First-principles data

| Compound | Method | Remark | Electronic contribution to the dielectric constant | Relative permittivity ε$_{r}$ (static) |
|---|---|---|---|---|
| melt-quenched amorphous Hf–Sr–O (27.3 at.% Hf, 9.1 at.% Sr and 63.6 at.% O) | r2SCAN+rVV10 | a learned potential made the glass | 3.98 | 17.0 |
| melt-quenched amorphous Si–Y–B–O (19.5 at.% Si, 14.4 at.% Y, 2.2 at.% B and 63.9 at.% O) | r2SCAN+rVV10 | a learned potential made the glass | 2.90 | 9.59 |
| melt-quenched amorphous Si–Ca–O–N (38.5 at.% Si, 3.3 at.% Ca, 14 at.% O and 44.2 at.% N) | r2SCAN+rVV10 | a learned potential made the glass | 3.71 | 8.70 |
| melt-quenched amorphous Ta–Si–Te–O (16.5 at.% Ta, 3.1 at.% Si, 11 at.% Te and 69.4 at.% O) | r2SCAN+rVV10 | a learned potential made the glass | 4.13 | 17.3 |
| amorphous Si52Ca29P11B8 oxide | r2SCAN+rVV10 | a learned potential made the glass | 2.44 | 6.52 |
| melt-quenched amorphous Si–Al–O (28.8 at.% Si, 5.5 at.% Al and 65.8 at.% O) | r2SCAN+rVV10 | a learned potential made the glass | 2.22 | 4.37 |
| melt-quenched amorphous Al–B–Si–O–N (21.1 at.% Al, 16.8 at.% B, 5.2 at.% Si, 37.1 at.% O and 20 at.% N) | r2SCAN+rVV10 | a learned potential made the glass | 3.10 | 7.56 |
| melt-quenched amorphous Zr–Y–O (30.8 at.% Zr, 3 at.% Y and 66.2 at.% O) | r2SCAN+rVV10 | a learned potential made the glass | 4.78 | 25.5 |
| melt-quenched amorphous Si–La–Zr–O (17.8 at.% Si, 13.9 at.% La, 3.9 at.% Zr and 64.3 at.% O) | r2SCAN+rVV10 | a learned potential made the glass | 3.27 | 13.7 |
| melt-quenched amorphous Y–O–Al–Si (12.3 at.% Y, 62.8 at.% O, 10.8 at.% Al and 14.1 at.% Si) | r2SCAN+rVV10 | a learned potential made the glass | 2.87 | 9.09 |
| amorphous Hf74Si26 oxide | r2SCAN+rVV10 | a learned potential made the glass | 3.67 | 13.5 |
| melt-quenched amorphous La–Sc–O–N (40.1 at.% La, 2.1 at.% Sc, 46.8 at.% O and 11 at.% N) | r2SCAN+rVV10 | a learned potential made the glass | 4.88 | 28.8 |
| amorphous Sn62Zn38 oxide | r2SCAN+rVV10 | a learned potential made the glass | 4.25 | 16.5 |
| amorphous Sn48Zn37Ge15 oxide | r2SCAN+rVV10 | a learned potential made the glass | 4.14 | 16.4 |
| amorphous As12Ge8S80 | r2SCAN+rVV10 | a learned potential made the glass | 4.99 | 6.13 |
| amorphous Sn71In29 oxide | r2SCAN+rVV10 | a learned potential made the glass | 4.42 | 16.3 |
| melt-quenched amorphous Hf–Sr–O (24.2 at.% Hf, 13.6 at.% Sr and 62.1 at.% O) | r2SCAN+rVV10 | a learned potential made the glass | 3.77 | 17.1 |
| amorphous Hf70La30 oxynitride with 31% N | r2SCAN+rVV10 | a learned potential made the glass | 5.14 | 24.6 |
| melt-quenched amorphous SbSe (atomic ratio Sb:Se = 46:54) | r2SCAN+rVV10 | a learned potential made the glass | 12.6 | 31.2 |
| amorphous Ta63Si24Ti13 oxide | r2SCAN+rVV10 | a learned potential made the glass | 3.81 | 14.1 |
| melt-quenched amorphous GeAsSeS (atomic ratio Ge:As:Se:S = 8:28:59:5) | r2SCAN+rVV10 | a learned potential made the glass | 7.30 | 9.93 |
| an amorphous solid of 70.0% TeO2, 19.0% WO3, 7.0% Na2O, 4.0% Nb2O5 by moles | r2SCAN+rVV10 | a learned potential made the glass | 4.30 | 23.5 |
| melt-quenched amorphous Ta–Mg–Hf–O (18.6 at.% Ta, 12.8 at.% Mg, 3.1 at.% Hf and 65.5 at.% O) | r2SCAN+rVV10 | a learned potential made the glass | 3.94 | 18.3 |
| melt-quenched amorphous Zr–Al–Ti–O (22.8 at.% Zr, 7.6 at.% Al, 4.2 at.% Ti and 65.4 at.% O) | r2SCAN+rVV10 | a learned potential made the glass | 4.49 | 20.6 |